Simulation summary

| Compound | Space group | Functional | Theoretical energy gap [eV] |
|---|---|---|---|
| LiCaN | Pnma | r2SCAN meta-GGA | 1.91 |
| Cu(AsF6)F | Imma | r2SCAN+U | 3.42 |